Computed values

r2SCAN molecular dynamics run on (111) surface of aluminum, initially bare, with 7.3 chlorine atoms added per square nanometer, recoil ejection of AlCl from the surface, kick along the outward normal to the group fragment of 1 Al and 1 Cl as a whole with ligands that it shared with its neighbours, which has 8 Al-Al and 1 Cl-Al bonds to the surface and whose Al lies 5.72 Å below the highest atom, 0.83 nm² cell at 0 K, one trajectory after a recoil of 3.503 eV finished: rise of the fragment of 1 Al and 1 Cl (at 171.07 fs) = 3.52 Å, rise of the fragment of 1 Al and 1 Cl (at 221.72 fs) = 4.02 Å, rise of the fragment of 1 Al and 1 Cl (at 284.05 fs) = 4.52 Å, rise of the fragment of 1 Al and 1 Cl (at 346.38 fs) = 5.00 Å